Simulation summary

formula	space group	theory	maximum polar LO phonon wavenumber [cm-1]
GeO6Te2	P2_1/c	r2SCAN	798